Simulation summary

[vdW-DF-cx] CrO2 [R3m], cell parameters taken from MoO2 (remark: doubtful: the result may have an error that comes from the set-up or the analysis): shear modulus (Hill average) = 33.70 GPa, Young's modulus (Hill average) = 73.88 GPa, elastic constant C11 = 236.0 GPa, elastic constant C12 = 55.30 GPa, elastic constant C13 = -15.71 GPa, elastic constant C44 = 21.53 GPa
[SCAN+rVV10] Zn3PbTe4 [R3m] (remark: doubtful: it includes the strain energy of another functional's geometry): energy of formation = -0.33 eV per atom
[LAK] BeZn3N2O [P4/mmm]: density of states within about 0.2 eV of the Fermi level = 0.039 states/eV per atom
[DFT-HSE06] Al3Ga3As4Sb2 [P3m1]: volume = 25.0 Å³ per atom
[PET-MAD-S 1.6+D3(BJ) (machine-learned potential)] GeH3F2NOS [P-1], under 0.5 GPa pressure: volume = 12.8 Å³ per atom
[SevenNet-l3i5 (machine-learned potential)] CoVSi [Pnma], shear strain of +3.6% between the [100] and [010] directions: energy relative to the unstrained cell = 4.994 meV/atom, shear stress = 3.680 GPa
[PET-OMat-S (machine-learned potential)] La4GeAsSe2 [P2/m]: lowest optical phonon at the zone centre (negative if imaginary) = 73.50 cm⁻¹
[CHGNet 0.3.0 (machine-learned potential)] InTlIr4U4 [P4/m]: volume = 21.4 Å³ per atom
[PET-OMAD-S (machine-learned potential)] TlLa2RbSe4 [P-6m2]: lowest optical phonon at the zone centre (negative if imaginary) = 33.51 cm⁻¹
[DFT-r2SCAN] SnHgCu2S3Se [Cm]: volume = 22.1 Å³ per atom
[MACE-MPA-0 (machine-learned potential)] Zn7CdO8 [P3m1]: volume = 12.9 Å³ per atom
[DFT-PBEsol] Pt5Lu [P6/mmm]: density of states within about 0.2 eV of the Fermi level = 0.755 states/eV per atom